Simulation summary

r2SCAN+rVV10 run on hydroxylated (101) face of α-cristobalite SiO2 with 4.9 OH nm⁻² present as single silanols, band of the Si-O stretch of O bonded to B and Si (mixed with the bend of OH bonded to Si; motion of the slab's own bonds; one mode per cell) at the reacting site after the step O-H* + BCl3 → O-BCl2* + HCl, lateral cell size 1.6 nm² (remark: not checked against measurements; the product may have lower forms) finished: IR intensity per cell from the dynamic dipole normal to the surface = 140 km/mol